First-principles data

Crystal	Symmetry	System	Theory	Remark	Result
LuTiN2	R-3m	on the lattice of YTiN2	DFT-HSE06	-	density of states within about 0.2 eV of the Fermi level 0.272 states/eV per atom; mean Fermi velocity 6.779 10⁵ m/s
NbWAu2	Pmmm, No. 47	same cell size and shape as NbWIr2	DFT-PBEsol	-	calculated band gap 0.00 eV
K2Pb2S3	C2/m, No. 12	-	DFT (LDA)	-	volume 29.0 Å³/atom
Ca2RuIrGaSi	Pmm2, No. 25	-	WC	doubtful: it includes the strain energy of another functional's geometry	formation energy -0.63 eV/atom